With rev-vdW-DF2, we obtain for rhombohedral TaSe<sub>2</sub> [No. 166] an electronic DOS in a window of about ±0.2 eV centered on the Fermi energy of 0.546 states/eV per atom and a Fermi velocity averaged over the Fermi surface of 5.019 10⁵ m/s.
Calculations on trigonal Nb<sub>3</sub>Co<sub>2</sub>NiSi<sub>3</sub> [No. 156] ([0001] axis strained by +2%, remaining dimensions unchanged) with DFT-PBEsol yield an electronic DOS in a window of about ±0.2 eV centered on the Fermi energy of 0.440 states/eV per atom, a strain energy of 4.189 meV per atom and an axial stress under uniaxial loading (tensile positive) of 5.073 GPa.
With HSE06+D3(BJ), we obtain for rhombohedral TiSnTaS<sub>6</sub> [No. 146] ((0001) biaxial strain, ε = +0.8%) an electronic DOS in a window of about ±0.2 eV centered on the Fermi energy of 0.150 states/eV per atom, a strain energy of 1.356 meV per atom and an average in-plane stress (tensile positive) of 1.314 GPa.
With DFT (r2SCAN), we obtain for Mg2RuPdZn [Imm2] an electronic DOS in a window of about ±0.2 eV centered on the Fermi energy of 0.290 states/eV per atom.
Calculations on cubic Ba<sub>2</sub>TaMoO<sub>6</sub> [No. 225] (external pressure of 10 GPa) with DFT (r2SCAN) yield an electronic DOS in a window of about ±0.2 eV centered on the Fermi energy of 0.401 states/eV per atom.
Calculations on MnFe2Al3 [Cmmm] (at 8 GPa) with DFT (LDA) yield an electronic DOS in a window of about ±0.2 eV centered on the Fermi energy of 1.025 states/eV per atom, a spin polarization near E<sub>F</sub> of -53.82 % and a largest local spin magnetic moment μ<sub>spin</sub> of 1.902 μB.
With TASK, we obtain for A15 Ta<sub>3</sub>Au ([110] axis strained by +2.4%, remaining dimensions unchanged) an electronic DOS in a window of about ±0.2 eV centered on the Fermi energy of 1.180 states/eV per atom.
Calculations on tetragonal NiCu<sub>2</sub>Al<sub>3</sub> [No. 123] with optB88-vdW yield an electronic DOS in a window of about ±0.2 eV centered on the Fermi energy of 0.217 states/eV per atom.
With optPBE-vdW, we obtain for trigonal ordered Cs<sub>0.5</sub>Li<sub>0.5</sub>Hg<sub>2</sub>Bi [No. 156] an electronic DOS in a window of about ±0.2 eV centered on the Fermi energy of 0.288 states/eV per atom.
With DFT-PBEsol, we obtain for tetragonal CoVAl [No. 107] an electronic DOS in a window of about ±0.2 eV centered on the Fermi energy of 0.967 states/eV per atom and a Fermi velocity averaged over the Fermi surface of 2.004 10⁵ m/s.
Calculations on orthorhombic Ru<sub>2</sub>Pd<sub>3</sub>Pt<sub>3</sub> [No. 21] with MGGAC yield an electronic DOS in a window of about ±0.2 eV centered on the Fermi energy of 1.244 states/eV per atom.
Calculations on monoclinic V<sub>2</sub>Au [No. 12] (+1% biaxial strain in (100), no Poisson relaxation) with DFT (r2SCAN) yield an electronic DOS in a window of about ±0.2 eV centered on the Fermi energy of 0.951 states/eV per atom, a strain energy of 3.553 meV per atom and an average in-plane stress (tensile positive) of 3.800 GPa.
With DFT-PBEsol, we obtain for PbMoF6 [Fm-3m] an electronic DOS in a window of about ±0.2 eV centered on the Fermi energy of 1.002 states/eV per atom, a spin polarization near E<sub>F</sub> of 100 %, a largest local spin magnetic moment μ<sub>spin</sub> of 1.675 μB and a total-energy difference E − E_R-3m of -24.06 meV per atom.
With HSE03, we obtain for tetragonal Ti<sub>3</sub>Pd<sub>5</sub> [No. 123] an electronic DOS in a window of about ±0.2 eV centered on the Fermi energy of 0.519 states/eV per atom.
Calculations on monoclinic Ti<sub>3</sub>Sn<sub>2</sub>N<sub>5</sub> [No. 12] (-3% biaxial strain in (010), no Poisson relaxation) with DFT (r2SCAN) yield an electronic DOS in a window of about ±0.2 eV centered on the Fermi energy of 0.407 states/eV per atom, a strain energy of 21.21 meV per atom and an average in-plane stress (tensile positive) of -9.919 GPa.
Calculations on cubic HfFe<sub>2</sub>Al [No. 225] ([110] axis strained by +2%, remaining dimensions unchanged) with DFT-PBEsol yield an electronic DOS in a window of about ±0.2 eV centered on the Fermi energy of 1.029 states/eV per atom, a Fermi velocity averaged over the Fermi surface of 2.027 10⁵ m/s, a spin polarization near E<sub>F</sub> of -74.25 %, a largest local spin magnetic moment μ<sub>spin</sub> of 0.526 μB and an axial stress under uniaxial loading (tensile positive) of 6.159 GPa.